With r²SCAN, we obtain for Zn8Rh4Y (I4/mmm) a formation energy of -0.46 eV/atom.
Calculations on K3PaF7 (Cm) with r²SCAN yield a formation energy of -3.58 eV/atom.